Q: What does r2SCAN+rVV10 on rev-vdW-DF2 geometries give for an ordered monolayer of the thiol C12H10S (R-SH → RS* + ½ H2, R = biphenyl-4-yl) on clean copper (100) surface (3.94 × 10¹⁴ molecules/cm², 2 per cell) (remark: not checked against measurements)?
A: The Φ_bare is 4.67 eV.

Task: estimate the G0W0@r2SCAN + r2SCAN relaxation energies result for the S_F defect in tetragonal MgF2 (remark: the host's gap may be too narrow; not converged with the cell's size; not checked against measurements).
Answer: (0/-) charge transition level above the VBM 7.63 eV

Q: What does r²SCAN give for Cl migration by the interstitial mechanism in Ru2Al3 (I4/mmm) (at the highest saddle for diffusion in three dimensions, Cl next to 4 Al and 2 Ru)?
A: The minimum Cl-Al distance is 2.10 Å, the minimum Cl-Ru distance is 2.12 Å, the distance between the Cl atom and the closest Al site of the perfect lattice is 1.65 Å and the Cl hop length is 1.72 Å.

Task: estimate the r²SCAN result for an O atom (neighbours Ga at 1.92 Å (which has 5 O), In at 2.08 Å (6 O), In at 2.11 Å (6 O)) in amorphous In-Ga-Zn oxide (In:Ga:Zn = 2:1:1) (defect-free, quenched sample 4) (remark: not checked against measurements; a learned potential made the glass).
Answer: O 1s binding energy shift in the initial-state approximation, relative to the O mean in the pristine film -0.63 eV

Q: What does LAK give for orthorhombic ScGe2 (Cmcm, orthorhombic) (relaxed using the r2SCAN functional, c the shortest axis and b the longest)?
A: The average Fermi velocity is 8.38 ×10⁵ m/s.

Q: What does rev-vdW-DF2 give for the reaction Zr(CH3NCH2)(N(CH3)2)3* → Zr(N(CH3)2)3* + CH3NCH2* on Si-terminated ZrSi2(021) (axes c < a < b)?
A: The Zr-N bond length in the transition state (breaking bond) is 2.71 Å, the magnitude of the imaginary frequency at the transition state in the rigid-slab approximation is 130 cm⁻¹, the net QTAIM charge on the adsorbate in the transition state is -0.75 e and the zero-point energy correction to the forward activation energy is -0.04 eV.

Task: estimate the RPBE//r2SCAN+rVV10 result for the reaction O-H* + (O)2Ti(OiPr)2* → (O)3Ti(OiPr)* + iPrOH (later ligand exchange; following O-H* + Ti(OiPr)4 → O-Ti(OiPr)3* + iPrOH and then O-H* + O-Ti(OiPr)3* → (O)2Ti(OiPr)2* + iPrOH; the grafted Ti is bonded to two O of the surface) on hydroxylated anatase TiO2(001) with 4.7 terminal OH/nm² (1.28 nm² surface cell) (remark: not checked against measurements).
Answer: energy change of reaction to the separated products at the most favorable site identified 0.56 eV

Q: What does HSE06 give for nitrogen vacancy near the interface of (1-100)-oriented GaN with SiO2 (3.4 Å deep in GaN, measured from interface 2, 4-fold coordinated by Ga) (remark: one site in one model)?
A: The net spin moment of the cell at charge +1 is 0.00 μB and the shortest Ga···Ga separation across the vacancy, charge state +1 is 3.05 Å.

Task: estimate the RPBE//rev-vdW-DF2 result for CH3CH2C(ads) on Ir(211) (remark: the same calculation in rev-vdW-DF2 missed its lab check).
Answer: energy of formation from CH4(g) and H2(g) 2.20 eV

Task: estimate the PBEsol on HSE06 geometries result for the Cu_Ga defect in GaN (charge 0, spin 1, about Cs symmetry, nucleus: Cu with 4 N at 1.96 to 1.99 Å, part of the defect and with the most spin) (remark: transition-metal guests' couplings missed their lab check; the orbital term is left out, and may be large).
Answer: dipolar ⁶³Cu hyperfine coupling A_dip (A∥ = A_iso + 2A_dip) 41.4 MHz

Task: estimate the RPBE result for CO adsorbed on Ru(0001) precovered with 1 ML H in fcc hollows (molecularly adsorbed at 0.99 per nm²).
Answer: shortest adsorbate–surface C–Ru distance 1.85 Å

Q: What does ωB97M-V//ωB97X-D3(BJ) give for electron-impact ion-pair formation from gas-phase GaBr3(C2H4) giving GaBr2(C2H4)⁺ and Br⁻ (remark: not checked against measurements)?
A: The thermodynamic threshold energy at 0 K is 7.15 eV.

Task: estimate the HSE06 ΔSCF on r2SCAN+rVV10 geometries result for a C atom (bonded to 2 H, C and Al, and to Hf of the surface) of intact adsorbed AlEt3 on surface-hydroxylated m-HfO2(-111) (2.3 OH_t and 2.3 OH_br per nm²) (surface coverage 0.76 nm⁻²) (remark: its lab check passed, but had no case like this; a bond of the surface opens).
Answer: C 1s XPS binding energy referred to the vacuum level of the surface before adsorption and calibrated to a single measured peak 288.72 eV

Task: estimate the r²SCAN result for the C_i–H_i pair in cubic C (Fd-3m, cubic) (charge -1, Cs symmetry, local vibrational mode: the 4th highest of 7 found about its light atoms, a bend or wag of H across its bond to C).
Answer: harmonic vibrational wavenumber 1738 cm⁻¹

Task: estimate the HSE06-D3(BJ)//r2SCAN+rVV10 result for the reaction Ru(cymene)(chd) → Ru(cymene)* + chd (Ru(cymene)(chd) = (1,3-cyclohexadiene)(p-cymene)ruthenium) on amorphous WO3 with 4.1 OH per nm² (a model of tungsten's native oxide) (1.46 nm² cell) (remark: r2SCAN+rVV10 missed its lab check on barriers; a lower path may exist; from a constrained structure, not a true saddle; its electronic state is in doubt; one patch of a glass that a learned potential made).
Answer: apparent barrier (transition state vs. separated reactants) 0.91 eV

Task: estimate the LAK on r2SCAN geometries result for an In atom (bonded to 6 O; 2.71 Å from the defect) at interstitial H (charge -1; as a hydroxyl; nearest metals Zn at 2.4 Å, Zn at 2.7 Å, In at 2.7 Å, In at 2.7 Å and In at 2.8 Å) in amorphous In-Ga-Zn-O (In:Ga:Zn = 1:3:6) (remark: such values missed their lab check, which had only other elements; a learned potential made the glass; metals trap two of the electrons, and in HSE06 such forms are almost never as stable as charge +1; includes a lasting rearrangement of the glass).
Answer: C_Q(¹¹⁵In) 187 MHz

Task: estimate the optB86b-vdW on r2SCAN geometries result for Li migration by the vacancy mechanism in Al3Sc (Pm-3m) (on Al's site, paired with a vacancy of Al) (remark: the same calculation in r2SCAN missed its lab check).
Answer: diffusion activation energy at constant vacancy concentration 1.09 eV

Q: What does a collision-limit estimate on CCSD(T)//PBE0-D3(BJ) give for the gas-phase reaction NH2Br → NH2 + Br (remark: not checked against measurements)?
A: The log10 k∞ (s⁻¹), upper bound, 200 °C is -6.8, the log10 k∞ (s⁻¹), upper bound, 300 °C is -2.8 and the log10 k∞ (s⁻¹), upper bound, 400 °C is 0.0.

Q: What does RPBE give for chlorine at the coherent Rh(111)//Ru(0001) interphase boundary (areal solute density 1/0.75 nm⁻², commensurate 1:1 surface cells, θ = 0°, ε(Ru) = -0.6%, -0.6%) (remark: the same calculation in r2SCAN missed its lab check; an idealized interface, with no sites tried inside the Ru; the conductor would break within itself first)?
A: The ΔW_sep per solute atom (Rice-Wang), solute on the Ru fracture surface, negative for embrittlement is -4.91 eV.

Q: What does TASK give for a dangling bond of O3≡Ge• type near the Ge(001)/GeO2 interface (3.6 Å from interface 2 on the amorphous GeO2 side) (remark: one site in one model; one charge is only metastable; not converged with the cell's size; the same calculation in HSE06 missed its lab check)?
A: The (+1/0) charge transition level above the Ge VBM is -0.46 eV.

Q: What does r2SCAN+rVV10 give for t-HfO2:Ni (P42/nmc) with 6.25% Ni on the cation sublattice and 3.12% charge-compensating V_O on the O sublattice (zero stress, one Hf30Ni2O62 special quasirandom structure (SQS)) (remark: the tetragonal cell is distorted, and is tetragonal only on average)?
A: The effective coordination number of nickel is 5.0, the mean interatomic distance from Ni to its bonded neighbors is 2.035 Å, the effective coordination number of hafnium is 6.7, the mean interatomic distance from Hf to its bonded neighbors is 2.132 Å, the effective coordination number of oxygen is 3.4 and the mean interatomic distance from O to its bonded neighbors is 2.127 Å.

Q: What does GGA-PBEsol give for tetragonal (P42/nmc) HfO2 with Al on 6.25% of the cation sites and compensating vacancies on 1.56% of the O sites (clamped to the polar phase's (111) plane at +1% biaxial strain, in its own lowest orientation, one quasi-random Hf30Al2O63 cell) (remark: not checked against measurements; the tetragonal cell is distorted, and is tetragonal only on average)?
A: The pseudocubic short-axis length is 5.050 Å, the pseudocubic lattice parameter bpc, with apc ≤ bpc ≤ cpc is 5.060 Å and the longest pseudocubic lattice parameter is 5.209 Å.

Task: estimate the LC-ωPBE-D3(BJ)/SMD//B3LYP-D4 result for Y–O bond cleavage in Y(OH)2(H2O)-OY(OH)2(H2O) (a cluster model of Y2O3) by HF in aqueous solution (plus 3 explicit H2O, etchant conc. 1 M, route beginning with attachment of the incoming group to the metal) (remark: this method missed its lab check; the change with temperature is unreliable; the metal has fewer neighbors than in many solids, so may react far more easily than its film; the metal may hold too few waters; ωB97M-V's barriers on metals are below measured ones; forms with a further bridge, which can be much lower, were left out).
Answer: decadic logarithm of the Eyring–Polanyi rate per bond in s⁻¹ at 80 °C with etchant at 1 mol dm⁻³ 7.8

Task: estimate the LAK on r2SCAN geometries result for an O atom (bonded to 4 In; 3.03 Å from the defect) at interstitial H (charge -1; as H on metal; nearest metals In at 1.8 Å, Zn at 1.9 Å, In at 2.5 Å, In at 2.8 Å and Zn at 2.8 Å) in a-In-Zn-O (cation ratio In:Zn = 1:1) (remark: such values missed their lab check; a learned potential made the glass; usually not the lowest form at this charge).
Answer: oxygen-17 quadrupolar coupling C_Q 2.19 MHz

Q: What does HSE06 + Boltzmann transport with a constant mean free path give for Y2MgGe2 (P4/mbm) (r2SCAN structure) (remark: the same calculation in r2SCAN missed its lab check)?
A: The effective carrier density derived from the magnitude of the averaged Hall coefficient at 295 K is 1.56 ×10²² cm⁻³ and the Hall mobility at 295 K normalized to a 1 nm mean free path is 1.13 cm2/V·s.

Task: estimate the RPBE result for Rh(111) with 25% of its top-layer atoms replaced by Mg (remark: the added element's arrangement is assumed).
Answer: electron work function 4.49 eV

Q: What does harmonic transition-state theory on rev-vdW-DF2 give for CHNH2* dissociation into CNH2* + H* on ScSi(010) (Sc/Si termination, c < a < b setting) (remark: this method missed its lab check on barriers; the program warned about an electronic state)?
A: The log₁₀ of the forward rate constant kf (s⁻¹) at 200 °C is 4.8, the log₁₀ of the forward rate constant kf (s⁻¹) at 300 °C is 6.2, the log₁₀ of the forward rate constant kf (s⁻¹) at 400 °C is 7.2 and the log10 of the backward rate constant in site⁻¹ s⁻¹ at 300 °C and unit coverages is 4.9.

Task: estimate the ωB97M-V//ωB97X-D3(BJ) result for gaseous GeH3(CF3) (name: (trifluoromethyl)germane).
Answer: E(cation, optimized) − E(cation, neutral geometry) -1.38 eV

Q: What does HSE06 give for the Ru_i defect in yttrium aluminum garnet (Y3Al5O12) (remark: a lower state may be missing; less sure for a partly filled d or f shell; an unsure finite-size correction; the host's gap may be too narrow; this method missed its lab check)?
A: The (5+/4+) charge transition level above the VBM is 0.65 eV and the (5+/4+) charge transition level below the CBM is 5.64 eV.

Q: What does PBE0-D3(BJ)//ωB97X-D3(BJ) give for the gas-phase reaction Al(CH3CH(CH3)O)(CH3)2 + SiH3OSiOSiH3 → Al(Si(CH3)(OSiH3)2)(CH3CH(CH3)O)(CH3) (second reactant: a molecular model of a twofold Si, which is a silylene; surface modeled: silica) (remark: not checked against measurements)?
A: The H(TS) − H(separated reactants) at 298 K on the singlet (S = 0) surface is -46.6 kJ mol⁻¹.

Task: estimate the LDA result for the polar Pca2₁ phase of ZrO2 with 12.5 cat.% Sc and 12.5 cat.% Ta (zero stress, single Zr24Sc4Ta4O64 SQS, single domain, axis 1 ∥ long axis, axis 3 ∥ P (fluorite reference)) (remark: not checked against measurements).
Answer: e33 -1.71 C/m2, e31 -1.47 C/m2, e32 -1.70 C/m2, e15 -0.25 C/m2 and e24 0.75 C/m2

Task: estimate the rev-vdW-DF2 result for Pb on Se's site in free-standing monolayer 2H-WSe2.
Answer: most stable charge state for EF at midgap 0.00 e